Simulation summary

Within optB88-vdW on rev-vdW-DF2 geometries, an ordered monolayer of the silanetriol C12H28O3Si (O-H* + R-Si(OH)3 → O-Si(OH)2R* + H2O, R = dodecyl) on β-Si3N4(0001) surface bearing 6.0 OH and 6.0 NH per square nanometer (2 molecules per nm², 1 per cell) (remark: this kind of calculation missed its lab check; such changes were mostly too negative; the silanes aren't cross-linked) is found to have a surface-dipole contribution to the work function change on coating (vacuum-level step, no band bending) of -1.42 eV.
Within CCSD(T)//PBE0-D3(BJ), the gas-phase reaction BCl2(SMe) → BCl2 + SMe (remark: not checked against measurements) is found to have a BDE_298 of 427.7 kJ mol⁻¹.
An S atom (bonded to 6 F) of gaseous sulfur hexafluoride (SF6) (isolated molecule) was studied in r²SCAN ΔSCF on r²SCAN+rVV10 geometries, where its S 2p3/2 XPS binding energy on the vacuum scale with single-line experimental calibration equals 180.09 eV, its S 2p3/2 core-level shift with respect to S bound to 2 H atoms in gaseous H2S equals 9.89 eV, its S 2p3/2 XPS shift due to initial-state effects, relative to S with 2 bonded H neighbors in H2S vapor equals 10.07 eV and its screening contribution to the S 2p3/2 binding energy shift with respect to S bound to 2 H atoms in gaseous H2S equals -0.18 eV.
Ga-doped SrTiO3 perovskite with 1 Ga on Ti sites and 1 interstitial hydrogen per 4 f.u. (lowest arrangement found, stress-free, space group Pm, pseudocubic axes a ≤ b ≤ c) was studied in DFT (PBEsol) (remark: not checked against measurements; omits the quantum motion that keeps real SrTiO3 non-polar; includes local shifts around the defects), where its average Ti polar off-centering along a equals 0.004 Å, its average polar displacement of Ti along b equals 0.000 Å and its avg. Ti polar shift ∥ c equals 0.130 Å.
Within r²SCAN+rVV10, an isolated slab with 5 metal-atom layers built from bulk P42/nmc ZrO2 in the (101) orientation (indexed on a 3.6 × 3.6 × 5.2 Å cell, with 3 HCl taken up on each face per 45 Å² cell) (remark: not checked against measurements) is found to have a ⟨d_bond⟩ in cation layer 1 from the surface (both faces averaged) of 2.173 Å, a ⟨d_bond⟩ in cation layer 2 from the surface (both faces averaged) of 2.141 Å and a ⟨d_bond⟩ in cation layer 3 from the surface (both faces averaged) of 2.143 Å.
Within PBEsol on rescaled r²SCAN geometries, interstitial N in IrAl (space group Pm-3m) (most stable site, N taken from N2 gas) (remark: not checked against measurements; the real crystal is probably full of vacancies, unlike this ideal one) is found to have a heat of solution without zero-point correction of 2.94 eV and a dissolution energy with r2SCAN zero-point correction of 2.97 eV.
A neutral Al-site vacancy in NiAl (space group #221) (rich limits set by the pure elements or spontaneous vacancies, ignoring other compounds) was studied in optB86b-vdW on r²SCAN geometries (remark: not checked against measurements; the vacancy reconstructs), where its formation energy under Ni-rich conditions equals 0.82 eV and its formation energy under Al-rich conditions equals 1.88 eV.
Within r²SCAN+rVV10, the reaction O-H* + Hf(NMe2)4 → O-Hf(NMe2)3* + HNMe2 (Hf(NMe2)4 = tetrakis(dimethylamido)hafnium) at a full inhibitor layer of acetylacetone (enol) (bound by Hacac + OH* → C5H7O2* + H2O; 3.6 per nm²), less one molecule per cell, on amorphous Al2O3 surface with an OH density of 7.2 nm⁻² (1.11 nm² cell) (remark: an unconfirmed saddle; one patch of a glass that a learned potential made; the slab has a lower form) is found to have a Bader net atomic charge of the reacting O at the saddle point of -1.47 e, a Bader net atomic charge of the reacting H at the saddle point of 0.53 e, a Bader net atomic charge of the reacting Hf at the saddle point of 2.50 e and a Bader net atomic charge of the reacting N at the saddle point of -1.29 e.
An O atom (bonded to 2 In and 1 Zn; to 1 In and 2 Zn without the defect; 2.71 Å from the defect) at an O vacancy holding two H (charge 0; as two H on metals; the missing O was bonded to 3 In and 1 Zn; nearest metals In at 2.0 Å, In at 2.5 Å, Zn at 2.5 Å, In at 2.7 Å and In at 2.8 Å) in amorphous In-Ga-Zn oxide (In:Ga:Zn = 5:1:3) was studied in DFT (r2SCAN) (remark: such values missed their lab check; a learned potential made the glass; includes a lasting rearrangement of the glass), where its ¹⁷O QCC (C_Q) equals 4.53 MHz and its quadrupolar asymmetry equals 0.22.
Within ωB97M-V/SMD//B3LYP-D4, the aqueous etch step in which water breaks the Si-H bond of SiH(SiH3)2-H (cluster model for silicon) with the aid of H3PO4 (3 further explicit waters, etchant at 1 mol/L, direct path with no adduct) (remark: this method missed its lab check) is found to have an electronic energy change on forming the reactant complex from the isolated reactants of -24.6 kJ mol⁻¹, an electronic energy of the transition state relative to the separated reactants (Si-O forms, Si-H breaks and 4 H transfers) of 85.8 kJ/mol and an E_elec(PC) rel. to isolated reactants of -43.2 kJ mol⁻¹.
Within DD-r²SCAN, a Na-for-Al substitution in 2H-AlN (in its lowest form at each charge) (remark: not checked against measurements) is found to have an Ω_rel for q = -1 with E_F at the valence-band maximum of 9.7 Å^3, a ΔV_rel (q = -1, E_F = E_C) of 2.6 Å^3, a rate of change of the formation energy with equibiaxial tensile strain in (001), charge -1, Fermi level at the top of the valence band of -320 meV/%, a strain derivative of the defect formation energy for uniaxial stress along [100] (tensile strain positive), charge state -1, E_F at the VBM, minimum over defect orientations of -127 meV/% and an upper limit over orientations of the formation energy vs. tensile strain slope, uniaxial stress along [100], charge -1, Fermi energy at the valence band edge of -107 meV/%.
O on the N site neighboring H in an interstitial position in sinoite (Si2N2O) (charge 0, C1 symmetry, local vibrational mode: the 2nd highest of 2, a bend or wag of H across its bond to Si, in a phonon gap) was studied in HSE06 at r²SCAN's lattice (remark: its lab check passed, but had no case like this), where its harm. freq. equals 843 cm-1.
Within hybrid DFT (HSE06), an O-site vacancy neighboring an O-site vacancy in beta-Ga2O3 (space group #12) (on the O site with 3 Ga neighbours at a mean 1.91 Å and the O site with 3 Ga neighbours at a mean 1.87 Å, net spin 1 μB at charge +1 and 0 μB at charge 0, in a metastable form at charge 0) (remark: one charge is never the lowest (negative U)) is found to have a configuration-coordinate difference ΔQ between the q = +1 and q = 0 equilibrium geometries of 3.89 amu^½ Å and a maximum ionic displacement between the +1 and 0 charge states of 0.29 Å.
Within ωB97M-V/C-PCM//B3LYP-D4, the wet-etch reaction in which liquid water breaks the Si-Si bond of silicon modeled as a SiH(SiH3)(OH)-SiH3 cluster (3 further explicit waters, in pure water, associative path) (remark: this method missed its lab check) is found to have a ΔG_RC relative to isolated reactants (T = 25 °C) of 15.4 kJ mol⁻¹, a ΔG of the first intermediate (adduct) vs. separated reactants at 25 °C of 99.2 kJ mol⁻¹, a ΔG(TS2, Si–Si cleavage) vs. separated reactants at 25 °C of 110.9 kJ mol⁻¹, a free energy of intermediate 2, with the bond cleaved and a new group on the centre, relative to the isolated reactants at 25 °C of 91.9 kJ mol⁻¹, a G(TS3, H transfer) − G(isolated reactants) at 25 °C of 98.4 kJ mol⁻¹ and a ΔG(separated reactants → product complex) at 25 °C of -82.3 kJ mol⁻¹.
monoclinic (P21/c) HfO2 with Al on 12.5% of the cation sites and F on 6.25% of the anion sites (stress-free, one quasi-random Hf28Al4O60F4 cell) was studied in DFT (PBEsol) (remark: not checked against measurements), where its minimum pseudocubic lattice parameter equals 5.061 Å, its intermediate pseudo-cubic cell parameter equals 5.101 Å and its max(a_pc, b_pc, c_pc) equals 5.303 Å.
Within one-shot HSE06 on r²SCAN+rVV10 orbitals and geometries, a substrate-free Hf0.5Zr0.5O2 film with a thickness of 16 cation layers, cut parallel to the (101) plane of the polar Pca21 crystal (polar axis c, Hf and Zr in alternate planes, bare) (remark: not checked against measurements; unsure, as the film's gap is nearly or fully closed in r2SCAN+rVV10; includes the effect of the field from its faces' net charge; it may have no barrier to the lower form; only metastable) is found to have a slab energy in excess of the bulk crystal divided by the total area of both surfaces of 2.001 J/m^2 and a relative energy ΔE referenced to monoclinic P21/c bulk of 353.4 meV per cation.
Within PBEsol on r²SCAN geometries, vacancy-mediated migration of Ti in ZrN (space group #225) (on Zr's site, paired with a vacancy of Zr) (remark: the same calculation in r2SCAN missed its lab check) is found to have a diffusion activation energy at constant vacancy concentration of 4.03 eV.
anatase TiO2 with 2 Sc for Ti and 1 O vacancy in 16 formula units (lowest arrangement found, stress-free, space group Pm) was studied in DD-PBE0 on r²SCAN+rVV10 geometries (remark: not checked against measurements), where its theoretical band-gap energy equals 3.79 eV.
Within PBEsol on r²SCAN+rVV10 geometries, rutile-phase TiO2 with 4 substitutional Ce on the Ti sublattice per 8-formula-unit supercell (one quasi-random cell, stress-free, space group P1, the ideal rutile cell's axes a ≤ b) (remark: not checked against measurements; the rutile cell is partly reconstructed) is found to have an average BEC of O along a of -2.63 e, a mean O BEC along b of -2.71 e and a mean O Born charge Z* parallel to the c axis of -3.22 e.
Interstitial F in VSi2 (space group P6222) was studied in RPBE (remark: not checked against measurements), where its ΔE_f relative to the most stable F site (V-rich limit set by E_f = 0 for a native defect) equals 1.59 eV, its ΔE_f relative to the most stable F site (Si-rich limit set by E_f = 0 for a native defect) equals 2.60 eV and its formation energy above that of the most favorable F site, for chemical potentials at the middle of their allowed range equals 0.98 eV.
Within r²SCAN on HSE06 geometries, a F-for-O substitution in hexagonal La2O3 (charge 0, spin 1/2, on the O site with 6 La at a mean 2.73 Å, about C3v symmetry, nucleus: La with 7 O at 2.37 to 2.86 Å, with the most spin, mean of 3 alike) (remark: hardly checked against measurements for such a metal; this charge is never the stable one; the defect's images may have set the spin's place; the orbital term is left out, and may be large; the isotropic part lacks core polarization) is found to have a ¹³⁹La Fermi contact hyperfine coupling of -0.10 MHz and an anisotropic ¹³⁹La hyperfine coupling constant b (A∥ = a + 2b) of 5.07 MHz.
SnO2 (P42/mnm) doped on the Sn site at an atomic ratio As/(As+Sn) of 4.17% (1.1×10²¹ cm⁻³) (periodic array of neutral dopants, at the undoped r2SCAN lattice, no spin-orbit coupling) was studied in DFT (r2SCAN) (remark: the same calculation in HSE06 missed its lab check), where its theoretical band gap change of the undoped host at the same electron concentration in a jellium background equals -0.007 eV, its increase in the optical gap ΔE_g,opt (undoped host, equal electron density in jellium) equals 1.483 eV, its optical effective mass for the same electron doping modelled by a uniform neutralising background instead of dopants equals 0.405 mₑ and its bare free-carrier plasmon energy of the impurity-free host with the same number of added electrons in jellium equals 1.98 eV.
Within HSE06 (relaxed in HSE06), F on O's site in amorphous In-Ga-Zn oxide (In:Ga:Zn = 2:1:2) (at an O site originally bonded to Ga at 1.82 Å, Ga at 1.85 Å, Zn at 1.98 Å, Fermi level at the conduction band minimum, against ½F2 and ½O2) (remark: a learned potential made the glass; not checked against measurements; one site in one model; includes a lasting rearrangement of the glass) is found to have a ΔE_f (charge -1) of 0.91 eV.
The (0001) I3 (T2) stacking fault in Si (space group #194) (repeated every 51 Å) was studied in HSE06 on r²SCAN geometries, where its theoretical bandgap of the fault-free crystal equals 0.970 eV.
Within PW6B95-D3(BJ)//ωB97X-D3(BJ), the homogeneous gas-phase silylation step WO2Cl2 + Si2H6 → WO2(SiH3)Cl + SiH3Cl (remark: not checked against measurements) is found to have a ΔH_rxn at 298 K of 28.0 kJ mol⁻¹.
the gas-phase dissociative electron attachment e⁻ + AuMe(PH3) → Au(PH3)⁻ + CH3 was studied in r²SCAN-D4//ωB97X-D3(BJ) (remark: not checked against measurements), where its minimum energy thermochemically required for the reaction at 0 K equals 1.64 eV.
Within a collision-limit estimate on ωB97M-V//PBE0-D3(BJ), the gas-phase reaction AsMe2(OiPr) → AsMe2 + OiPr (remark: not checked against measurements) is found to have a log10 of the upper limit to the high-pressure-limit rate constant (s⁻¹) at 200 °C of -14.0, a log10 of the upper limit to the high-pressure-limit rate constant (s⁻¹) at 300 °C of -8.2 and a log10 of the upper limit to the high-pressure-limit rate constant (s⁻¹) at 400 °C of -4.1.
An In atom (neighbours O at 2.04, 2.11, 2.13, 2.16, 2.17 and 2.54 Å; nearest metal Zn at 3.16 Å; 3.64 Å from the defect) at an O vacancy (charge +2; the missing O was bonded to 1 In and 2 Ga; nearest metals Ga at 2.3 Å, In at 2.5 Å, Ga at 2.6 Å, In at 3.1 Å and In at 3.6 Å) in a-In–Ga–Zn–O with cation ratio In:Ga:Zn = 2:1:1 was studied in LAK on r²SCAN geometries (remark: such values missed their lab check, which had only other elements; a learned potential made the glass), where its nuclear quadrupole interaction constant C_Q(¹¹⁵In) equals 249 MHz and its quadrupolar asymmetry equals 0.64.
Within hybrid DFT (HSE06), a single Pd atom adsorbed on free-standing pentagonal PdSe2 monolayer (remark: not checked against measurements) is found to have a binding energy of the free neutral atom to the sheet (positive if bound) of 1.88 eV.
Within rev-vdW-DF2, the reaction Mo((CH3)3CN)2(N(CH3)2)2* → Mo((CH3)3CN)2(CH3NCH2)(N(CH3)2)* + H* on Mo(110) precovered with 4.6 O per nm² (1.75 nm² cell) (remark: this method missed its lab check on clean surfaces' barriers) is found to have an E_TS − E_IS, with the adsorbed reactant as initial state of 0.44 eV, a transition-state energy referenced to the vapour-phase reactant of -3.65 eV and a difference in gas-referenced transition-state energy between the covered and clean surfaces (covered − clean) of 0.61 eV.
Within r²SCAN+rVV10, originally adsorbate-free Ge(100) with buckled dimer rows in p(2×2) order, with 9.4 Br nm⁻² added by adsorption (1.28 nm² cell) (remark: a rebuilt layer, which a real surface needn't reach; from a provisional projection) is found to have an avg. ICOHP (Ge–Ge back bonds, intact), before modification, surface Ge binding 1 added Br of -4.87 eV and a final-state average ICOHP of the unbroken back bonds to Ge of surface Ge atoms having 1 added Br neighbors of -4.83 eV.
the gas-phase dissociative ionization e⁻ + CF3CH2I → CF3CH2 + I⁺ + 2 e⁻ (parent molecule: 1,1,1-trifluoro-2-iodoethane) was studied in ωB97M-V//ωB97X-D3(BJ), where its minimum energy thermochemically required for the reaction at 0 K equals 12.59 eV.